Simulation summary

Cd3ZnTe3Se [Amm2, No. 38] by PBEsol => effective mass of electrons 0.06 m_0
In4ScAlN6 [Cm] by MACE-MPA-0 (machine-learned potential) => bulk modulus B 121 GPa
PdPb2 [I4/mcm], (101) surface, 11.1 Å film by r2SCAN => DOS near E_F (about ±0.2 eV) 0.444 states/eV per atom
(001) C11b MoSi2 surface, t_film = 3.9 Å by PBEsol => DOS near E_F (about ±0.2 eV) 1.135 states/eV per atom
Sc3Ga2N5 [C2/m, No. 12], O_{N} defect (next to 3 Ga and 3 Sc), 1 in every 15 substituted by PBEsol => substitutional energy -2.58 eV
Pt, neutral H_{i} defect, 27-atom cell, chemical potentials of the pure elements by rev-vdW-DF2 (remark: doubtful: it includes the strain energy of another functional's geometry) => ΔE_f 0.84 eV
K3NbO8 [I-42m, No. 121], Ca_{K} defect (12-fold site), doped with 16.7% calcium by LAK => M_tot per cell 1 Bohr magnetons, largest local magnetic moment (spin contribution) 0.428 Bohr magnetons
Ta2VN3 [P-62m] by SevenNet-0 (machine-learned potential) => mean atomic volume 11.2 A^3/atom